MPB, on r²SCAN with the gap of HSE06 predicts that PbSn$_3$O$_8$ (P3$_2$21) has a shortest anomalous-dispersion wavelength λ$_{min}$ of a waveguide of 992 nm.
MPB, on r²SCAN with the gap of HSE06 gives pyroxene-type BiGaO$_3$ a shortest anomalous-dispersion wavelength λ$_{min}$ of a waveguide of 675 nm.
MPB, on r²SCAN with the gap of HSE06 gives Sn3GeO8 (P3221) (gap: HSE06) a shortest anomalous-dispersion wavelength λ$_{min}$ of a waveguide of 812 nm.
MPB, on r²SCAN with the gap of HSE06 gives Ag2ZnIn2S5 (C2221) a shortest anomalous-dispersion wavelength λ$_{min}$ of a waveguide of 1032 nm.
MPB, on r²SCAN with the gap of HSE06 predicts that Ga$_2$AlTe$_3$ (C2/m) has a shortest anomalous-dispersion wavelength λ$_{min}$ of a waveguide of 768 nm.
MPB, on r²SCAN with the gap of HSE06 predicts that La3NbO7 (Cmcm) has a shortest anomalous-dispersion wavelength λ$_{min}$ of a waveguide of 612 nm.
MPB, on r²SCAN with the gap of HSE06 predicts that Sr$_2$Sc$_2$O$_5$ (Cmce) has a shortest anomalous-dispersion wavelength λ$_{min}$ of a waveguide of 595 nm.
MPB, on r²SCAN with the gap of HSE06 gives ordered Mg$_{0.125}$Cd$_{0.875}$O (P3m1) a shortest anomalous-dispersion wavelength λ$_{min}$ of a waveguide of 1611 nm.
MPB, on r²SCAN with the gap of HSE06 gives ScInTe$_3$ (R3m) (remark: the shortest wavelength that was tried) a shortest anomalous-dispersion wavelength λ$_{min}$ of a waveguide of 1108 nm.
MPB, on r²SCAN with the gap of HSE06 predicts that Ca2AlNbO6 (P21/c) has a shortest anomalous-dispersion wavelength λ$_{min}$ of a waveguide of 622 nm.
r²SCAN+U with the gap of HSE06 predicts that majindeite (Mg$_2$Mo$_3$O$_8$) has a shortest anomalous-dispersion wavelength λ$_{min}$ of a waveguide of 729 nm.
MPB, on r²SCAN with the gap of G0W0 from r²SCAN predicts that Ba$_3$Y$_4$O$_9$ (R32) (gap: G0W0) has a shortest anomalous-dispersion wavelength λ$_{min}$ of a waveguide of 618 nm.